Calculated properties

With HSE06 hybrid DFT, we obtain for Al₄N₃P (Pm) ((001) biaxial strain, ε = +3%) a calculated E_gap of 1.51 eV. Calculations on WGe₂ (I4/mmm) (-0.5% axial strain in the [110] direction) with HSE06 hybrid DFT yield a calculated E_gap of 0.00 eV. With AM05, we obtain for CaAgBiO₄ (I-4) a calculated E_gap of 0.40 eV. In the lab, Cu3AsS4 (phase not stated) shows a band gap of 1.24 eV (298 K). With revTPSS, we obtain for Cu₃AsS₄ (P-43m) a calculated E_gap of 0.00 eV. Calculations on Sc₂ZnAl₃ (R-3m) ((0001) biaxial strain, ε = +1.5%) with HSE06 hybrid DFT yield a calculated E_gap of 0.00 eV. Calculations on Ba₂Au (P-3m1) (+1.5% shear, axes [11-20] and [0001]) with vdW-DF2 yield a calculated E_gap of 0.00 eV. Calculations on MoGeAs (P4/nmm) with DFT-LDA yield a calculated E_gap of 0.00 eV. Calculations on Ru₂CO (I4₁/amd) with GGA-PBEsol yield a calculated E_gap of 0.00 eV. Calculations on FrCsAgAlCl6 (F-43m) with r2SCAN+rVV10+SOC yield a calculated E_gap of 2.81 eV. Calculations on MgZn₂S₂Se (I-4m2) (+1.5% shear, axes [110] and [001]) with HSE06 hybrid DFT yield a calculated E_gap of 3.15 eV. Calculations on Cu₃VS₃Se (R3m) with DSH yield a calculated E_gap of 2.60 eV. With HSE06 hybrid DFT, we obtain for Ti₂TaCu₆ (P6/mmm) a calculated E_gap of 0.00 eV. With TASK, we obtain for Ag₂Al₂STeSe₂ (C2) a calculated E_gap of 2.80 eV. With HSE06 hybrid DFT, we obtain for AgTaO₃ (C2/m) ((010) biaxial strain, ε = +1.6%) a calculated E_gap of 3.19 eV. Calculations on SrMg₃SnN₄ (Cm) with HSE06 hybrid DFT yield a calculated E_gap of 2.04 eV. Calculations on Fr₂MoOI₅ (I4mm) (-4.5% axial strain in the [110] direction) with GGA-PBEsol (remark: not the ground state) yield a calculated E_gap of 0.23 eV. With r2SCAN meta-GGA, we obtain for CoPt₂ (Immm) (at the lattice parameters of RhPt₂) a calculated E_gap of 0.00 eV. Calculations on VSi (P2₁3) with MS1 yield a calculated E_gap of 0.00 eV. As measured, HfO2 (P21/c) has a band gap of 5.7 eV (monoclinic). With DFT-LDA, we obtain for monoclinic HfO₂ a calculated E_gap of 3.75 eV. Calculations on ordered Ga₀.₅Al₀.₅N (Pmn2₁) ((001) biaxial strain, ε = -4.5%) with DD-RSH-CAM yield a calculated E_gap of 5.07 eV. With HSE06 hybrid DFT, we obtain for Ca3W2N6 (I4/mmm) (-3.6% biaxial strain in the (001) plane, other dimensions held) a calculated E_gap of 0.00 eV. Calculations on ordered Sn₀.₅Si₂.₅C (Amm2) with r2SCAN meta-GGA yield a calculated E_gap of 0.00 eV. Calculations on Ga7P2N3Sb2 (R3m) with HSE06 hybrid DFT yield a calculated E_gap of 0.00 eV. Calculations on LaNiSb (P63/mmc) with HSE06 hybrid DFT yield a calculated E_gap of 0.00 eV.